Computed values

- GaAl5P6 (space group P-4m2): PBEsol volume per atom 20.4 Å^3/atom
- CaY2Au3 (space group P4/mmm): HISS calculated band gap 0.00 eV
- Mg-Pt-Pd compound Mg₂PtPd (space group I4/mmm, no. 139): PBEsol (remark: without LO-TO splitting) highest optical phonon frequency at Γ 330 cm^-1
- V-Ru-Ir-Ga compound VRuIrGa (space group F-43m, no. 216): HSE06 calculated band gap 0.00 eV
- Nb-Al-Mo compound Nb₂AlMo (space group P4/mmm, no. 123): PBEsol bulk modulus B_0 183 GPa
- Ga₃Al₂AsSb₄ (space group Imm2, no. 44), +1.5% uniaxial deformation along [010]: HSE06 (remark: without LO-TO splitting) highest optical phonon frequency at Γ 346 cm^-1
- NbW3CN3 (space group Pmm2): r2SCAN ρ(300 K) 26.0 μΩ·cm
- CdZnSSe (space group P3m1), -1.6% biaxial strain in the (0001) plane: HSE06 ε_⊥ (normal to the (0001) plane) 1.151 %
- V₈Te₃Se (space group I4mm, no. 107): HSE06+D3(BJ) calculated band gap 0.00 eV
- TiGeSi₂O₈ (space group Immm, no. 71), biaxially strained by +0.8% in the (001) plane: PBEsol calculated direct gap E_g,dir 1.611 eV
- Li₂TeIBr₅ (space group Cm, no. 8), +2% strain along the [100] axis, no transverse cell relaxation: PET-OMat-S+D3(BJ) (machine-learned potential) E(ε) − E(0) 1.539 meV per atom, σ (uniaxial, tension positive) 0.826 GPa
- Li₂CaBr₄ (lithium calcium bromide) (space group C2/m, no. 12): rev-vdW-DF2 volume per atom 27.6 Å^3/atom